According to DFT (r2SCAN), TiFeN<sub>2</sub> (R-3m) has a largest site-resolved magnetic moment of 3.50 Bohr magnetons, a J<sub>s</sub> of 0.00 T, a magnitude of the spin polarization at the Fermi level of 0.0 % and an energy by which FM order is favored over the best competing order of -37 meV per magnetic atom.

At the DFT (r2SCAN) level, NaCuMoO<sub>5</sub>H (Pnma) shows an E<sub>f</sub> of -1.7 eV/atom.

According to LAK, Ca<sub>5</sub>SrP<sub>4</sub> (C2) has an atomic volume of 30 A^3/atom.

According to r²SCAN+rVV10, WRuNaO<sub>6</sub> (P2<sub>1</sub>/m) has an E<sub>f</sub> of -1.8 eV/atom.

At the DFT (r2SCAN) level, Ru<sub>2</sub>SiAs (P2<sub>1</sub>/m) shows a density of 8.92 g/cm^3, an energy relative to the most stable decomposition products of 42 meV atom⁻¹, an atomisation energy per atom of 5.49 eV/atom and an electronic density of states at the Fermi level N(E<sub>F</sub>) of 0.31 per eV per atom.

According to DFT-PBE, BeCs<sub>2</sub>F<sub>4</sub> (F-43m) has a density of 4.07 g/cm^3, an energy relative to the most stable decomposition products of 202 meV atom⁻¹ and an atomisation energy per atom of 4.26 eV/atom.

At the r²SCAN+U level, CrBe<sub>2</sub>F<sub>7</sub> (P6<sub>3</sub>/mmc) shows a density of 2.27 g/cm^3 and an energy relative to the most stable decomposition products of 30 meV atom⁻¹.

At the r²SCAN+rVV10 level, Na2CdS2 (P21/c) shows an atomic volume of 23 A^3/atom.